Within rev-vdW-DF2, BHCl adsorbed on the Ni(111) surface is found to have a smallest bond length between B of the adsorbate and Ni of the surface of 1.96 Å, a smallest bond length between H of the adsorbate and Ni of the surface of 1.55 Å, an intramolecular B–H bond length of the adsorbed species of 1.39 Å and an intramolecular B–Cl bond length of the adsorbed species of 1.76 Å.